Relaxed structures from a DFT study of O on Ge's site at the coherent twin boundary on (111) in Ge (Fd-3m)

They can include metastable forms and reference structures, such as a clean host or a free molecule. Learned potentials proposed many of the starting structures, and made any amorphous part.

A guest at one site (Ge239O), relaxed in r2SCAN:
240
Lattice="12.042 -6.9525 0 0 13.9049 0 0 0 32.7976" pbc="T T T"
Ge 12.028 -6.932 -0.002
Ge 3.99 6.956 -0.003
Ge 7.99 6.966 -0.002
Ge 1.978 10.456 -0.002
Ge 3.993 0.122 0.082
Ge 5.906 3.438 0.08
Ge 1.933 3.52 0.066
Ge 10.012 -3.489 2.436
Ge 12.04 0.025 2.435
Ge 10.013 3.497 2.447
Ge 7.968 6.899 2.447
Ge 5.996 10.438 2.446
Ge 2.024 10.505 2.447
Ge 12.022 -6.898 2.453
Ge 8.045 -0.01 2.451
Ge 2.195 3.374 2.509
Ge 3.957 6.943 2.452
Ge 4.117 0.215 2.602
Ge 5.88 3.28 2.598
Ge 0.036 2.391 3.202
Ge 1.961 5.732 3.202
Ge 10.046 -1.165 3.254
Ge 6.051 -1.15 3.289
Ge 2.031 -1.04 3.28
Ge 8.03 2.29 3.288
Ge 5.929 5.712 3.28
Ge 10.023 5.809 3.259
Ge 7.995 9.249 3.262
Ge 0.001 9.309 3.261
Ge 3.998 9.273 3.258
O 4.703 1.911 3.569
Ge 4.152 2.234 5.473
Ge 6.063 -1.192 5.731
Ge 10.058 -1.173 5.708
Ge 0.008 2.319 5.652
Ge 8.077 2.297 5.73
Ge 2.009 5.786 5.653
Ge 6.038 5.795 5.717
Ge 10.045 5.783 5.708
Ge 8.049 9.25 5.712
Ge 0.026 9.261 5.711
Ge 4.028 9.266 5.708
Ge 2.013 12.728 5.717
Ge 2.06 1.172 6.398
Ge 4.028 4.581 6.397
Ge 10.068 -5.805 6.522
Ge 4.034 -2.325 6.532
Ge 8.067 -2.345 6.543
Ge 6.082 1.124 6.523
Ge 10.078 1.14 6.542
Ge 0.026 4.621 6.519
Ge 8.044 4.622 6.532
Ge 2.034 8.091 6.522
Ge 6.036 8.111 6.534
Ge 0.007 11.575 6.534
Ge 2.058 1.174 8.923
Ge 4.027 4.583 8.922
Ge 10.057 -5.802 8.999
Ge 8.048 -2.332 9.016
Ge 10.057 1.148 9.015
Ge 6.034 1.151 9.003
Ge 0.012 4.628 8.994
Ge 8.046 4.627 9.007
Ge 2.025 8.096 8.999
Ge 6.035 8.101 9.007
Ge 0.016 11.58 9.007
Ge 4.03 11.576 9.006
Ge 6.037 -1.17 9.825
Ge 10.052 -1.17 9.833
Ge 2.024 -1.145 9.793
Ge 0.034 2.306 9.793
Ge 4.034 2.305 9.823
Ge 8.045 2.308 9.825
Ge 2.034 5.769 9.793
Ge 6.017 5.77 9.793
Ge 10.051 5.787 9.828
Ge 0.022 9.26 9.83
Ge 4.027 9.258 9.828
Ge 8.046 9.254 9.831
Ge 2.017 -1.15 12.259
Ge 6.033 -1.163 12.281
Ge 10.049 -1.166 12.285
Ge 0.022 2.307 12.259
Ge 4.024 2.312 12.282
Ge 8.038 2.31 12.281
Ge 2.028 5.781 12.259
Ge 6.019 5.781 12.259
Ge 10.045 5.788 12.282
Ge 0.014 9.264 12.283
Ge 4.024 9.265 12.281
Ge 8.04 9.261 12.284
Ge 6.031 -3.482 13.099
Ge 10.053 -3.487 13.091
Ge 0.01 -0.003 13.096
Ge 4.023 -0.006 13.097
Ge 8.039 -0.007 13.103
Ge 2.016 3.471 13.096
Ge 6.03 3.471 13.097
Ge 10.045 3.47 13.099
Ge 0.018 6.942 13.091
Ge 4.022 6.945 13.096
Ge 8.029 6.94 13.09
Ge 2.018 10.434 13.09
Ge 6.024 -3.477 15.559
Ge 10.043 -3.481 15.553
Ge 0.004 0 15.556
Ge 4.016 -0.001 15.557
Ge 8.032 -0.002 15.561
Ge 2.01 3.475 15.557
Ge 6.023 3.476 15.557
Ge 10.038 3.474 15.558
Ge 0.008 6.948 15.553
Ge 8.026 6.948 15.552
Ge 4.016 6.95 15.556
Ge 2.011 10.433 15.552
Ge 4.015 -2.318 16.38
Ge 8.033 -2.321 16.376
Ge 2.008 1.158 16.379
Ge 6.022 1.158 16.378
Ge 10.04 1.156 16.376
Ge 0.003 4.633 16.381
Ge 4.015 4.634 16.379
Ge 8.029 4.633 16.38
Ge 2.009 8.113 16.374
Ge 6.021 8.109 16.377
Ge 10.034 8.108 16.374
Ge 0.001 11.587 16.377
Ge 4.008 -2.314 18.84
Ge 8.025 -2.316 18.837
Ge 12.038 -2.315 18.841
Ge 2.002 1.162 18.839
Ge 6.015 1.162 18.838
Ge 10.032 1.161 18.837
Ge 4.009 4.638 18.838
Ge 8.022 4.639 18.84
Ge 12.037 4.639 18.837
Ge 2.002 8.116 18.835
Ge 6.015 8.114 18.837
Ge 10.028 8.113 18.835
Ge 12.034 -4.634 19.659
Ge 1.999 -1.155 19.66
Ge 6.015 -1.156 19.656
Ge 10.028 -1.156 19.659
Ge 4.007 2.321 19.659
Ge 8.022 2.321 19.656
Ge 12.036 2.322 19.659
Ge 2.001 5.799 19.659
Ge 6.013 5.798 19.66
Ge 10.028 5.797 19.658
Ge 4.007 9.273 19.658
Ge 8.021 9.272 19.659
Ge 8.015 -4.628 22.117
Ge 12.029 -4.629 22.118
Ge 6.008 -1.151 22.114
Ge 10.022 -1.15 22.117
Ge 1.992 -1.15 22.118
Ge 4.001 2.326 22.116
Ge 8.015 2.326 22.113
Ge 12.031 2.326 22.116
Ge 1.996 5.804 22.118
Ge 6.006 5.804 22.118
Ge 10.022 5.802 22.116
Ge 4.001 9.279 22.116
Ge 6.007 -3.468 22.939
Ge 10.021 -3.469 22.94
Ge 3.998 0.008 22.938
Ge 8.011 0.01 22.938
Ge 12.028 0.008 22.939
Ge 1.991 3.485 22.94
Ge 6.006 3.485 22.938
Ge 10.021 3.485 22.939
Ge 4 6.965 22.949
Ge 8.014 6.959 22.942
Ge 12.024 6.958 22.949
Ge 1.994 10.438 22.942
Ge 6 -3.463 25.42
Ge 10.014 -3.465 25.42
Ge 3.99 0.013 25.418
Ge 8.002 0.015 25.418
Ge 12.021 0.013 25.419
Ge 1.985 3.489 25.421
Ge 5.998 3.491 25.418
Ge 10.013 3.488 25.42
Ge 3.992 6.973 25.434
Ge 8.004 6.963 25.423
Ge 12.014 6.961 25.434
Ge 1.986 10.444 25.423
Ge 8.007 -4.622 26.243
Ge 12.021 -4.622 26.249
Ge 1.985 -1.144 26.25
Ge 5.996 -1.145 26.242
Ge 10.011 -1.143 26.237
Ge 3.992 2.331 26.242
Ge 8.005 2.334 26.241
Ge 12.021 2.331 26.243
Ge 1.986 5.808 26.248
Ge 5.999 5.807 26.25
Ge 10.002 5.8 26.26
Ge 3.993 9.297 26.26
Ge 12.015 -4.62 28.706
Ge 1.977 -1.135 28.709
Ge 5.991 -1.141 28.698
Ge 10.005 -1.141 28.69
Ge 3.984 2.335 28.698
Ge 7.998 2.335 28.698
Ge 12.016 2.334 28.698
Ge 1.979 5.809 28.705
Ge 5.986 5.809 28.708
Ge 9.988 5.797 28.726
Ge 3.987 9.309 28.726
Ge 8.001 9.284 28.699
Ge 7.999 -2.3 29.51
Ge 12.008 -2.298 29.516
Ge 1.983 1.179 29.531
Ge 5.993 1.176 29.508
Ge 10.006 1.176 29.51
Ge 3.985 4.647 29.53
Ge 12.011 4.65 29.52
Ge 1.983 8.131 29.521
Ge 5.992 8.132 29.52
Ge 10.005 8.123 29.521
Ge 3.985 -2.267 29.562
Ge 7.97 4.636 29.562
Ge 7.995 -2.303 31.965
Ge 11.999 -2.293 31.97
Ge 3.98 -2.241 32.048
Ge 1.973 1.225 31.991
Ge 6.003 1.17 31.964
Ge 10.006 1.181 31.966
Ge 3.94 4.631 31.989
Ge 7.946 4.629 32.047
Ge 12.007 4.658 31.976
Ge 1.987 8.129 31.978
Ge 5.984 8.131 31.976
Ge 10.009 8.119 31.979
Ge 9.998 -3.462 32.783
Ge 5.988 -3.45 32.793
Ge 8.009 0.012 32.79
Ge 12.011 0.026 32.783
Ge 9.996 3.494 32.794

A guest at one site (Ge239O), relaxed in r2SCAN:
240
Lattice="12.042 -6.9525 0 0 13.9049 0 0 0 32.7976" pbc="T T T"
Ge 6.023 -3.427 0.001
Ge 0.012 0.04 -0.001
Ge 8.017 0.04 -0.001
Ge 2.007 10.477 0.001
Ge 4.014 0.156 0.188
Ge 10.129 -3.458 2.445
Ge 12.034 0.014 2.427
Ge 2.343 3.522 2.417
Ge 5.687 3.521 2.418
Ge 9.94 3.495 2.447
Ge 4.015 7.019 2.441
Ge 8.037 6.969 2.429
Ge 6.056 -3.463 2.45
Ge 0.01 0.042 2.456
Ge 8.018 0.042 2.455
Ge 1.978 10.438 2.45
Ge 4.015 0.033 2.756
Ge 0.203 2.375 3.231
Ge 7.825 2.374 3.232
Ge 2.022 5.819 3.222
Ge 6.006 5.819 3.223
Ge 8.085 -4.625 3.265
Ge 6.072 -1.177 3.315
Ge 10.036 -1.14 3.261
Ge 11.985 2.323 3.263
Ge 10.033 5.814 3.261
Ge 4.014 9.312 3.262
Ge 1.956 12.727 3.313
O 4.019 1.52 3.835
Ge 4.015 2.014 5.603
Ge 10.037 -1.198 5.713
Ge 0.018 2.294 5.684
Ge 8.01 2.295 5.684
Ge 12.032 2.26 5.713
Ge 2.018 5.754 5.67
Ge 6.01 5.753 5.67
Ge 10.033 5.755 5.713
Ge 4.014 9.249 5.712
Ge 8.038 9.213 5.715
Ge 6.064 -1.234 5.756
Ge 1.964 12.67 5.755
Ge 4.015 4.472 6.349
Ge 10.017 1.12 6.52
Ge 0.015 4.606 6.522
Ge 8.015 4.606 6.522
Ge 2.019 8.064 6.521
Ge 6.011 8.064 6.522
Ge 10.055 8.074 6.519
Ge 4.015 11.556 6.549
Ge 8.059 -2.39 6.56
Ge 1.963 1.077 6.556
Ge 6.067 1.077 6.557
Ge 12.013 4.562 6.558
Ge 4.014 4.546 8.887
Ge 8.038 -2.362 9.029
Ge 2.006 1.121 9.025
Ge 6.022 1.121 9.026
Ge 10.024 1.128 9.002
Ge 0.003 4.608 8.999
Ge 8.026 4.608 9
Ge 12.032 4.59 9.028
Ge 2.01 8.073 8.999
Ge 6.018 8.073 9
Ge 10.046 8.081 9.002
Ge 4.014 11.555 9.023
Ge 6.027 -1.198 9.84
Ge 10.039 -1.189 9.834
Ge 0 2.293 9.833
Ge 4.013 2.278 9.829
Ge 8.026 2.293 9.834
Ge 12.039 2.271 9.833
Ge 2.033 5.742 9.785
Ge 5.994 5.741 9.785
Ge 10.03 5.764 9.833
Ge 4.013 9.234 9.831
Ge 8.029 9.223 9.833
Ge 1.999 12.707 9.84
Ge 6.025 -1.186 12.293
Ge 10.039 -1.183 12.287
Ge 0 2.295 12.287
Ge 4.015 2.293 12.286
Ge 8.029 2.295 12.288
Ge 2.023 5.76 12.254
Ge 6.007 5.76 12.254
Ge 10.033 5.77 12.287
Ge 0.001 9.237 12.287
Ge 4.014 9.242 12.285
Ge 8.029 9.237 12.287
Ge 2.004 12.719 12.292
Ge 10.033 -3.501 13.105
Ge 4.014 -0.026 13.103
Ge 8.031 -0.022 13.106
Ge 2.008 3.454 13.102
Ge 6.02 3.453 13.102
Ge 10.037 3.452 13.104
Ge 0.012 6.918 13.093
Ge 4.014 6.924 13.098
Ge 8.015 6.918 13.093
Ge 12.039 6.93 13.106
Ge 2.006 10.401 13.105
Ge 6.022 10.401 13.105
Ge 10.034 -3.49 15.563
Ge 4.014 -0.014 15.561
Ge 8.03 -0.013 15.564
Ge 2.008 3.464 15.562
Ge 6.021 3.464 15.562
Ge 10.037 3.462 15.563
Ge 0.007 6.933 15.555
Ge 4.015 6.936 15.559
Ge 8.022 6.933 15.555
Ge 12.041 6.94 15.563
Ge 2.007 10.413 15.563
Ge 6.022 10.413 15.563
Ge 8.027 -2.33 16.382
Ge 2.006 1.147 16.381
Ge 6.021 1.147 16.381
Ge 10.04 1.144 16.378
Ge 0 4.62 16.384
Ge 4.014 4.622 16.383
Ge 8.028 4.62 16.384
Ge 2.008 8.096 16.382
Ge 6.019 8.096 16.382
Ge 10.029 8.096 16.378
Ge 0 11.575 16.382
Ge 4.014 11.574 16.381
Ge 8.028 -2.319 18.84
Ge 2.007 1.157 18.84
Ge 6.021 1.157 18.84
Ge 10.039 1.156 18.838
Ge 0.001 4.633 18.843
Ge 4.014 4.633 18.842
Ge 8.028 4.633 18.843
Ge 2.008 8.108 18.841
Ge 6.021 8.108 18.841
Ge 10.032 8.108 18.838
Ge 0.001 11.586 18.84
Ge 4.014 11.586 18.84
Ge 8.026 -4.635 19.66
Ge 12.04 -4.638 19.658
Ge 2.007 -1.16 19.659
Ge 6.02 -1.16 19.659
Ge 10.034 -1.16 19.66
Ge 4.014 2.316 19.66
Ge 8.029 2.315 19.658
Ge 2.008 5.793 19.663
Ge 6.02 5.793 19.662
Ge 10.036 5.792 19.66
Ge 0.001 9.27 19.659
Ge 4.014 9.27 19.659
Ge 8.029 -4.623 22.116
Ge 2.008 -1.149 22.116
Ge 6.021 -1.149 22.116
Ge 10.034 -1.149 22.116
Ge 0.001 2.326 22.115
Ge 4.015 2.327 22.116
Ge 8.029 2.326 22.114
Ge 2.009 5.807 22.119
Ge 6.021 5.806 22.119
Ge 10.038 5.804 22.116
Ge 0.001 9.282 22.116
Ge 4.015 9.283 22.115
Ge 6.02 -3.464 22.942
Ge 10.037 -3.465 22.94
Ge 0.002 0.01 22.942
Ge 4.014 0.01 22.94
Ge 8.026 0.011 22.942
Ge 12.039 0.013 22.934
Ge 2.007 3.488 22.937
Ge 6.021 3.488 22.937
Ge 10.033 3.487 22.939
Ge 4.014 6.971 22.945
Ge 8.031 6.965 22.935
Ge 2.008 10.441 22.942
Ge 6.021 -3.45 25.423
Ge 10.039 -3.454 25.42
Ge 0.004 0.022 25.424
Ge 4.014 0.021 25.42
Ge 8.024 0.022 25.423
Ge 12.038 0.027 25.411
Ge 2.009 3.5 25.416
Ge 6.019 3.501 25.416
Ge 10.031 3.498 25.419
Ge 4.014 6.99 25.427
Ge 8.033 6.979 25.412
Ge 2.006 10.455 25.423
Ge 8.031 -4.609 26.241
Ge 10.036 -1.134 26.239
Ge 0.006 2.342 26.246
Ge 4.015 2.34 26.239
Ge 8.023 2.342 26.245
Ge 12.041 2.344 26.24
Ge 2.004 5.825 26.228
Ge 6.026 5.825 26.229
Ge 10.036 5.818 26.239
Ge 2.011 -1.134 26.253
Ge 6.019 -1.134 26.253
Ge 4.015 9.312 26.264
Ge 8.031 -4.599 28.696
Ge 2.011 -1.121 28.714
Ge 6.018 -1.121 28.714
Ge 10.034 -1.125 28.696
Ge 0.01 2.349 28.704
Ge 4.014 2.352 28.693
Ge 8.017 2.35 28.703
Ge 12.038 2.353 28.695
Ge 2.003 5.837 28.678
Ge 6.025 5.838 28.678
Ge 10.035 5.827 28.696
Ge 4.013 9.334 28.731
Ge 10.039 -5.759 29.512
Ge 8.032 -2.283 29.519
Ge 2.018 1.194 29.536
Ge 6.011 1.194 29.536
Ge 10.031 1.194 29.511
Ge 0.006 4.672 29.509
Ge 4.015 4.684 29.471
Ge 8.023 4.672 29.51
Ge 12.04 4.67 29.52
Ge 2.006 8.153 29.512
Ge 6.022 8.153 29.512
Ge 4.015 -2.246 29.588
Ge 4.014 4.686 31.909
Ge 10.049 -5.752 31.967
Ge 8.032 -2.277 31.978
Ge 2.018 1.223 32.001
Ge 6.009 1.223 32
Ge 10.019 1.202 31.968
Ge 0 4.692 31.968
Ge 8.026 4.693 31.968
Ge 12.038 4.676 31.979
Ge 2.013 8.16 31.966
Ge 6.014 8.161 31.967
Ge 4.015 -2.191 32.082
Ge 10.051 -3.436 32.789
Ge 12.038 0.054 32.776
Ge 2.025 3.547 32.783
Ge 6.004 3.548 32.783
Ge 10.019 3.518 32.791
Ge 4.014 6.989 32.78
Ge 8.031 7.008 32.778

A guest at one site (Ge239O), relaxed in r2SCAN:
240
Lattice="12.042 -6.9525 0 0 13.9049 0 0 0 32.7976" pbc="T T T"
Ge 7.99 -0.009 0.009
Ge 12.021 -0.029 0.001
Ge 9.996 3.451 0.011
Ge 3.987 6.924 0.009
Ge 7.987 6.931 0.011
Ge 5.985 10.425 0.001
Ge 5.91 3.412 0.228
Ge 3.755 0.151 2.345
Ge 2.008 3.176 2.345
Ge 9.998 -3.476 2.44
Ge 11.971 6.911 2.439
Ge 1.989 10.396 2.44
Ge 5.946 -3.376 2.457
Ge 8 0.017 2.465
Ge 10.028 3.442 2.462
Ge 0.05 6.837 2.457
Ge 4.015 6.919 2.465
Ge 7.995 6.963 2.462
O 3.3 1.905 2.669
Ge 5.862 3.384 2.8
Ge 11.971 -4.688 3.26
Ge 7.97 -4.589 3.27
Ge 10.017 -1.164 3.268
Ge 5.891 -0.986 3.258
Ge 8.019 2.317 3.317
Ge 2.092 5.595 3.258
Ge 6.016 5.786 3.317
Ge 9.99 5.767 3.274
Ge 0.011 9.197 3.27
Ge 4.001 9.257 3.268
Ge 1.926 12.711 3.26
Ge 4.273 2.467 5.411
Ge 8.077 -4.588 5.721
Ge 2.044 -1.106 5.702
Ge 6.035 -1.1 5.713
Ge 10.074 -1.135 5.72
Ge 0.064 2.323 5.702
Ge 2.065 5.776 5.713
Ge 10.056 5.806 5.725
Ge 0.065 9.289 5.721
Ge 4.055 9.292 5.72
Ge 8.112 2.313 5.76
Ge 6.059 5.868 5.76
Ge 2.198 1.269 6.357
Ge 10.088 -5.776 6.531
Ge 4.042 -2.288 6.521
Ge 8.053 -2.268 6.524
Ge 6.069 1.212 6.543
Ge 0.039 4.644 6.521
Ge 4.084 4.65 6.543
Ge 8.054 4.65 6.549
Ge 2.062 8.108 6.524
Ge 0.042 11.624 6.531
Ge 10.117 1.177 6.562
Ge 6.078 8.173 6.562
Ge 2.09 1.207 8.898
Ge 10.074 -5.774 9.008
Ge 4.042 -2.3 9
Ge 8.055 -2.29 9.006
Ge 6.053 1.193 9.022
Ge 10.08 1.176 9.03
Ge 4.06 4.646 9.022
Ge 0.03 4.65 9
Ge 8.065 4.656 9.024
Ge 2.044 8.12 9.006
Ge 6.059 8.141 9.03
Ge 0.037 11.611 9.008
Ge 8.068 -4.608 9.837
Ge 2.045 -1.109 9.789
Ge 6.046 -1.136 9.826
Ge 10.067 -1.144 9.836
Ge 0.062 2.325 9.789
Ge 4.049 2.338 9.844
Ge 8.066 2.337 9.841
Ge 2.039 5.804 9.826
Ge 6.057 5.817 9.841
Ge 10.071 5.815 9.835
Ge 0.044 9.291 9.837
Ge 4.043 9.29 9.836
Ge 8.062 -4.615 12.29
Ge 2.037 -1.125 12.258
Ge 6.047 -1.141 12.284
Ge 10.064 -1.146 12.289
Ge 0.044 2.327 12.259
Ge 4.041 2.333 12.297
Ge 8.058 2.333 12.294
Ge 2.036 5.807 12.284
Ge 6.049 5.812 12.294
Ge 10.066 5.812 12.289
Ge 0.034 9.289 12.29
Ge 4.04 9.288 12.289
Ge 6.048 -3.46 13.104
Ge 10.075 -3.466 13.095
Ge 0.03 0.018 13.1
Ge 4.039 0.015 13.107
Ge 8.054 0.012 13.106
Ge 2.032 3.491 13.107
Ge 6.048 3.492 13.108
Ge 10.064 3.493 13.107
Ge 0.028 6.968 13.104
Ge 4.037 6.968 13.107
Ge 8.057 6.97 13.107
Ge 2.036 10.458 13.095
Ge 6.039 -3.465 15.563
Ge 10.06 -3.469 15.557
Ge 0.02 0.012 15.561
Ge 4.031 0.009 15.566
Ge 8.046 0.008 15.564
Ge 2.023 3.486 15.566
Ge 6.039 3.487 15.566
Ge 10.054 3.487 15.565
Ge 0.019 6.963 15.563
Ge 4.03 6.963 15.564
Ge 8.047 6.964 15.565
Ge 2.026 10.447 15.557
Ge 10.053 -5.785 16.384
Ge 4.03 -2.309 16.387
Ge 8.048 -2.312 16.379
Ge 2.023 1.168 16.386
Ge 6.036 1.167 16.384
Ge 10.05 1.168 16.382
Ge 0.016 4.645 16.387
Ge 4.029 4.644 16.384
Ge 8.044 4.644 16.384
Ge 2.022 8.125 16.379
Ge 6.037 8.12 16.382
Ge 0.017 11.599 16.384
Ge 10.042 -5.79 18.843
Ge 4.02 -2.314 18.846
Ge 8.037 -2.316 18.84
Ge 2.014 1.163 18.845
Ge 6.028 1.162 18.842
Ge 10.041 1.163 18.84
Ge 0.006 4.639 18.846
Ge 4.02 4.639 18.842
Ge 8.035 4.639 18.842
Ge 2.013 8.118 18.84
Ge 6.028 8.115 18.84
Ge 0.007 11.592 18.843
Ge 8.032 -4.634 19.661
Ge 2.011 -1.156 19.665
Ge 6.027 -1.157 19.66
Ge 10.039 -1.155 19.662
Ge 0.005 2.319 19.665
Ge 4.019 2.32 19.663
Ge 8.033 2.32 19.661
Ge 2.012 5.798 19.66
Ge 6.026 5.796 19.661
Ge 10.039 5.796 19.661
Ge 0.003 9.273 19.661
Ge 4.019 9.271 19.662
Ge 12.036 -4.639 22.121
Ge 6.018 -1.161 22.117
Ge 10.03 -1.159 22.118
Ge 4.011 2.316 22.119
Ge 8.025 2.316 22.118
Ge 12.036 2.314 22.117
Ge 2.004 5.792 22.117
Ge 6.018 5.791 22.118
Ge 10.029 5.79 22.117
Ge 4.012 9.265 22.118
Ge 8.022 9.267 22.117
Ge 2.001 12.743 22.121
Ge 10.025 -3.478 22.936
Ge 4.008 -0.004 22.94
Ge 8.021 -0.001 22.944
Ge 12.037 -0.005 22.943
Ge 2.001 3.473 22.94
Ge 6.016 3.473 22.942
Ge 10.028 3.473 22.944
Ge 4.009 6.946 22.944
Ge 8.022 6.948 22.944
Ge 12.03 6.945 22.947
Ge 2.001 10.421 22.936
Ge 6.014 10.427 22.943
Ge 10.011 -3.482 25.412
Ge 3.996 -0.009 25.419
Ge 8.009 -0.005 25.425
Ge 12.028 -0.012 25.423
Ge 1.99 3.465 25.419
Ge 6.007 3.468 25.422
Ge 10.018 3.465 25.425
Ge 4 6.939 25.425
Ge 8.01 6.943 25.425
Ge 12.014 6.936 25.429
Ge 1.99 10.411 25.412
Ge 6.003 10.423 25.423
Ge 12.016 -4.644 26.228
Ge 10.016 -1.167 26.241
Ge 3.999 2.309 26.24
Ge 12.025 2.305 26.244
Ge 3.998 9.258 26.241
Ge 8.009 9.262 26.244
Ge 1.986 12.727 26.228
Ge 6.002 -1.163 26.251
Ge 8.011 2.311 26.254
Ge 1.994 5.78 26.251
Ge 6.007 5.782 26.254
Ge 10.004 5.776 26.267
Ge 12.001 -4.65 28.677
Ge 5.992 -1.163 28.71
Ge 10.006 -1.171 28.695
Ge 3.989 2.303 28.695
Ge 8.002 2.305 28.715
Ge 12.017 2.296 28.7
Ge 1.989 5.771 28.71
Ge 5.997 5.777 28.715
Ge 9.985 5.765 28.734
Ge 3.989 9.251 28.695
Ge 7.997 9.258 28.7
Ge 1.974 12.718 28.677
Ge 8 -2.328 29.518
Ge 12.012 -2.336 29.505
Ge 1.965 1.134 29.458
Ge 10.011 1.141 29.527
Ge 5.994 1.158 29.537
Ge 4 4.612 29.537
Ge 12.01 4.613 29.516
Ge 1.984 8.092 29.518
Ge 5.994 8.099 29.527
Ge 10 8.094 29.516
Ge 3.983 11.57 29.505
Ge 7.971 4.602 29.591
Ge 1.952 1.127 31.895
Ge 7.989 -2.323 31.974
Ge 11.995 -2.337 31.96
Ge 10.005 1.134 31.988
Ge 5.982 1.165 32.004
Ge 4 4.597 32.004
Ge 12.002 4.61 31.972
Ge 1.983 8.081 31.974
Ge 5.985 8.097 31.988
Ge 9.994 8.089 31.972
Ge 3.974 11.556 31.96
Ge 7.934 4.581 32.085
Ge 3.956 -0.015 32.713
Ge 1.965 3.433 32.713
Ge 9.992 -3.494 32.785
Ge 12.003 6.93 32.778
Ge 1.971 10.4 32.785
